DFT results

At the one-shot HSE06 on r²SCAN+rVV10 orbitals and geometries level, a free-standing (101) film of 6 cation layers cut from tetragonal (P42/nmc) HfO2 (indexed on a 3.6 × 3.6 × 5.2 Å cell, with 2 H2O taken up on each face, doped with 2 La for Hf and 1 O vacancy per 45 Å² cell, dopants in the outermost cation layer at the face with the lower vacuum level before doping) (remark: not checked against measurements; includes the doped film's leaving its phase; includes a lasting rearrangement of the host) shows an energy of solution of lanthanum from hexagonal La$_{2}$O$_{3}$, forming monoclinic HfO$_{2}$ of -0.774 eV per La.